Simulation summary

| formula | symmetry | case | functional | remark | work function [eV] |
|---|---|---|---|---|---|
| AgAu | P4/mmm | (101) slab, 9.4-Å-thick slab | DFT (r2SCAN) | doubtful: the k-mesh, or the interpolation on it, may be too coarse | 4.84 |
| MoAs | I41md | (110) surface, 4.7 Å film | DFT (PBE) | - | 4.80 |
| TiSnSe₄ | P2/m | 2D form, 2 layers thick | DFT (LDA) | - | 5.98 |
| CoCu | P63/mmc | (10-10) surface, 4.3 Å film | DFT (PBEsol) | - | 4.04 |